Calculated properties

Task: estimate the rev-vdW-DF2 result for solid Lu(C10H10F7O2)3(phen) (C10H10F7O2 has SMILES CC(C)(C)C(=O)C=C([O-])C(F)(F)C(F)(F)C(F)(F)F) (molecular crystal, space group P21/c, 4 formula units per primitive cell, hypothetical packing copied from the Dy analogue).
Answer: density 1.778 g/cm³ and lattice constant along the unique axis 19.830 Å

Task: estimate the PBE0-D3(BJ) on r2SCAN+rVV10 geometries result for one N2 molecule in amorphous ZrSiO4 network (remark: not checked against measurements; a learned potential made the glass; in some cells what the saddle joins is unconfirmed, or the barrier is only a lower bound for its path).
Answer: barrier to permeation (highest point of the easiest path through the glass, relative to the free gas, median over 5 cells) 2.36 eV and barrier to diffusion (highest point of the easiest path through the glass, relative to the lowest site, median over 5 cells) 2.20 eV

Task: estimate the r2SCAN on HSE06 geometries result for Si on Al's site next to Y on Al's site in alpha-Al2O3 (R-3c) (charge 0, spin 1/2, about C3 symmetry, nucleus: Al with 6 O at 1.83 to 2.01 Å, 3.39 Å from the atom with the most spin, mean of 3 alike) (remark: this charge is never the stable one; the isotropic part lacks core polarization).
Answer: isotropic ²⁷Al hyperfine coupling a 6.85 MHz and axial ²⁷Al hyperfine coupling b (A∥ = a + 2b) 0.60 MHz

Task: estimate the RPBE on rescaled PBEsol geometries result for a large monolayer-high island on the (211) surface of W (Im-3m) (ideal unreconstructed surface, island Wulff shape at 0 K from the steps along [-111], [01-1] (vicinals tilted towards (111)) and [0-11] (vicinals tilted towards (100))) (remark: the same calculation in r2SCAN+rVV10 missed its lab check; not converged with the slab's thickness or the k-mesh).
Answer: ratio of the island's greatest width to its least 2.01, share of the island's perimeter (taken by the step along [-111]) 63 %, share of the island's perimeter (taken by the step along [01-1] (that of faces tilted towards (111))) 18 % and share of the island's perimeter (taken by the step along [0-11] (that of faces tilted towards (100))) 18 %

Q: What does rev-vdW-DF2 give for an Al(CH3)3 adsorbate on Al-terminated Al3Ti(110) bearing 6.4 I atoms nm⁻² (slab cell with a surface area of 1.4 nm²) (remark: this method missed its lab check on clean surfaces; the layer has a lower arrangement that the search missed)?
A: The adsorption energy (negative if bound) is -0.51 eV.

Task: estimate the PBE0-D3(BJ)//ωB97X-D3(BJ) result for the reactant complex of the gas-phase protolysis Hf(N(CH3)2)4 + CH3CH(CH3)OH → Hf(CH3CH(CH3)O)(N(CH3)2)3 + HN(CH3)2 (2S+1 = 1) (remark: not checked against measurements).
Answer: enthalpy at 298 K relative to the separated reactants -46.2 kJ/mol

Task: estimate the HSE06 result for Pb on Ga's site in beta-Ga2O3 (C2/m) (on the Ga site with 6 O neighbours at a mean 2.00 Å, net spin 1 μB at charge 0 and 0 μB at charge -1) (remark: one charge is never the lowest (negative U)).
Answer: mass-weighted displacement ΔQ between the charge states (0/-1) 2.23 amu^½ Å and largest displacement of an atom between the charge states (0/-1) 0.20 Å

Task: estimate the optB88-vdW//rev-vdW-DF2 result for *SiI2 → *SiI + *I on Mo5Si3(110) (Si-terminated) (remark: the same calculation in rev-vdW-DF2 missed its lab check).
Answer: activation barrier from the adsorbed reactant 0.32 eV and energy of the transition state relative to the gas-phase reactant -2.49 eV

Task: estimate the optB88-vdW//rev-vdW-DF2 result for the N(CH3)2 adsorbate on the aluminum-terminated (110) face of Al3Ta already covered by 17.2 additional aluminum atoms per square nanometer (slab cell with a surface area of 1.4 nm²) (remark: the same calculation in rev-vdW-DF2 missed its lab check on clean surfaces).
Answer: formation energy (against CH4(g), NH3(g) and H2(g)) 0.58 eV and change in adsorption energy from the clean surface (positive if weaker) 0.06 eV

Task: estimate the HSE06 on r2SCAN geometries result for a Zn atom (bonded to 3 O; to 4 O without the defect; 2.06 Å from the defect) at an O vacancy (charge 0; the missing O was bonded to 3 Zn; nearest metals Zn at 1.6 Å, Zn at 1.7 Å, Zn at 2.1 Å, Zn at 3.0 Å and Zn at 3.0 Å) in amorphous InGaZnO_x (In/Ga/Zn molar ratio 1/1/4) (remark: such values missed their lab check; a learned potential made the glass).
Answer: quadrupole coupling C_Q of ⁶⁷Zn -33.9 MHz

Task: estimate the binary-encounter-Bethe (BEB) theory on Hartree-Fock orbitals with an ωB97M-V threshold result for gaseous SbH2(NiPr2) (name: (diisopropylamido)dihydridoantimony) (remark: not checked against measurements).
Answer: electron-impact ionization rate coefficient (Maxwellian electrons, kT = 2 eV) 8.6e-16 m³/s, electron-impact ionization rate coefficient (Maxwellian electrons, kT = 3 eV) 5.7e-15 m³/s, electron-impact ionization rate coefficient (Maxwellian electrons, kT = 5 eV) 3.3e-14 m³/s and electron-impact ionization rate coefficient (Maxwellian electrons, kT = 10 eV) 1.7e-13 m³/s

Q: What does r2SCAN ΔSCF give for a defect pair of a substitutional Be impurity at the Al site and a substitutional Ga impurity at the Al site in AlN (charge -1, atom: Be with 4 N at 1.82 to 1.84 Å, part of the defect) (remark: such values missed their lab check, which had only other elements)?
A: The core-level Be 1s binding-energy shift (relative to Be on Al's site at charge -1) is -0.03 eV.

Q: What does optB88-vdW//rev-vdW-DF2 give for the AlH3Cl* → AlH3* + Cl* step on the (001) face of Al/Cu-terminated η2-CuAl, indexed with b < c < a (remark: the same calculation in rev-vdW-DF2 missed its lab check; an earlier saddle may be higher)?
A: The activation barrier from the adsorbed reactant is 0.28 eV.

Q: What does r2SCAN with semicore states give for a Ga atom (bonded to 4 O at 1.82 to 2.00 Å) in amorphous InGaO_x (In/Ga = 1/5) (defect-free, melt-quenched sample 5) (remark: such values missed their lab check; a learned potential made the glass)?
A: The quadrupole coupling C_Q of ⁷¹Ga is 31.9 MHz.

Q: What does HSE06 give for a defect pair of a substitutional Cd impurity at the Ga site and a substitutional Si impurity at the Ga site in GaN (charge +1, spin 1/2, about C1 symmetry, nucleus: Ga with 4 N at 1.93 to 1.95 Å, 1.95 Å from the atom with the most spin, the higher in isotropic coupling's size of 2 such)?
A: The quadrupole coupling eQVzz/h of ⁶⁹Ga is 14.1 MHz, the field-gradient asymmetry η is 0.29, the net spin on the atom (in its Voronoi cell) is -0.006 electrons, the net s spin on the atom (in its PAW sphere) is -0.005 electrons, the net p spin on the atom (in its PAW sphere) is -0.009 electrons and the net d spin on the atom (in its PAW sphere) is 0.007 electrons.

Task: estimate the r2SCAN+rVV10 result for the reaction O-H* + O-AlCl2* → (O)2AlCl* + HCl (later ligand exchange; following O-H* + AlCl3 → O-AlCl2* + HCl; the grafted Al is bonded to one O and one OH of the surface) on hydroxylated hexagonal La2O3(0001), with 10.0 OH per nm² (1.20 nm² cell) (remark: this method missed its lab check on barriers; the products lie above the transition state; the saddle covers only part of the step).
Answer: overall barrier (largest rise from any state to a later one, desorption included) 2.22 eV

Task: estimate the LAK on r2SCAN geometries result for an O atom (bonded to 1 In and 2 Ga at 1.91 to 2.11 Å) in amorphous In-Ga oxide (In:Ga = 1:1) (defect-free, quenched sample 7) (remark: such values missed their lab check; a learned potential made the glass).
Answer: quadrupole coupling C_Q of ¹⁷O 3.97 MHz

Q: What does r2SCAN-D4/SMD//B3LYP-D4 give for NH2O⁻-induced Si–Si cleavage of Si(SiH3)3-SiH3 in water (cluster model for Si) (3 additional explicit H₂O, etchant at 1 mol L⁻¹, associative reaction path) (remark: this method missed its lab check)?
A: The Gibbs energy barrier at 25 °C (largest rise from the reactants or any minimum reached first) is 93.6 kJ/mol and the log10 of the Eyring rate per bond in s⁻¹ (25 °C, 1 mol/L of etchant) is -3.6.

Q: What does r2SCAN+rVV10 give for the etch step *AsH2 + *AsH → *As + AsH3(g) (AsH3 forming from AsH2 and a neighbouring AsH; once the site has reacted with 3 HF) on adsorbate-free GaAs(110) (A_cell = 1.35 nm²) (remark: its k-points omit Γ, so the gap may be too wide; the product's form varies between like surfaces; the reference surface relaxed to a lower form)?
A: The computed gap of the thin slab with its surface states (after the step, with any gaseous product gone) is 1.74 eV.

Task: estimate the r2SCAN+rVV10 + harmonic transition-state theory on rescaled rev-vdW-DF2 geometries and vibrations result for inward migration of atomic oxygen at the (10-11) surface of ruthenium (adsorbed oxygen at 4.5 atoms per nm² (3 per cell), only the most loosely bound atom below the surface, moving from its most favorable site at most 2.15 Å deep to the most favorable one between 2.15 and 4.3 Å deep) (remark: not checked against measurements).
Answer: log10 of the rate constant in s⁻¹ (200 °C) -16.4, log10 of the rate constant in s⁻¹ (300 °C) -11.3 and log10 of the rate constant in s⁻¹ (400 °C) -7.6

Q: What does optB88-vdW//rev-vdW-DF2 give for the reaction Mo(CH2CHCH2)Cp(CO)2* → Mo(CH2CHCH2)(CO)2* + (Cp)* on Mo(321) precovered with 1.8 (Cp) per nm² (1.67 nm² cell) (remark: the same calculation in rev-vdW-DF2 missed its lab check on clean surfaces' barriers; the barrier may be far too high, as the path may not begin at the reactant's lowest pose; a lower path, on which other bonds change too, may exist; the clean surface was searched harder than the layer; only an estimate, as no saddle converged)?
A: The energy of the transition state less that on the clean surface, both relative to the gas is 4.58 eV.

Q: What does PBEsol give for the band of the bend of OH bonded to two Hf (mixed with the Hf-O stretch of OH bonded to two Hf; the lower in wavenumber of 2 such; one mode per cell) at the reacting site after the step Hf-O-H* + HfCl4 → Hf-O-HfCl3* + HCl (earlier: HfCl4 binds at O-H and loses Cl as HCl, then H2O replaces the grafted group's Cl with OH, releasing HCl (three times)) on α-cristobalite SiO2(101) surface with 4.9 single silanol groups per nm² (1.6 nm² per periodic cell) (remark: not checked against measurements; the product may have lower forms)?
A: The infrared intensity (per cell, field normal to the surface) is 75 km/mol.

Q: What does r2SCAN+rVV10//rev-vdW-DF2 give for the dissociation of adsorbed CoH(PF3)4 into adsorbed Co(PF3)4 and H on Co/Si-terminated CoSi(100) at a preadsorbed Si coverage of 14.1 nm⁻² (slab cell with a surface area of 1.56 nm²) (remark: the same calculation in rev-vdW-DF2 missed its lab check on clean surfaces' barriers; the surface itself rearranges; the slab's lower magnetic state isn't used)?
A: The activation barrier from the adsorbed reactant is 0.35 eV and the energy of the transition state relative to the gas-phase reactant is -0.34 eV.

Q: What does HSE06 give for a defect pair of a substitutional As impurity at the Ge site and a Ge vacancy defect in rutile GeO2 (P4_2/mnm) (charge -2, spin 1/2, about C1 symmetry, nucleus: O with 3 Ge at 1.87 to 1.91 Å, 2.67 Å from the atom with the most spin)?
A: The principal ¹⁷O hyperfine value (smallest in size) is 0.07 MHz, the principal ¹⁷O hyperfine value (middle in size) is -0.17 MHz, the principal ¹⁷O hyperfine value (largest in size) is -10.1 MHz and the core-polarization part of the isotropic ¹⁷O hyperfine coupling is 2.37 MHz.